Simulation summary

r2SCAN+rVV10 run on CH4 adsorbed on a free monolayer of WS2, coverage 0.72 per nm², intact finished: closest nonbonded contact between adsorbate H and surface S = 3.30 Å, largest Δr(C–H) upon adsorption = 0.002 Å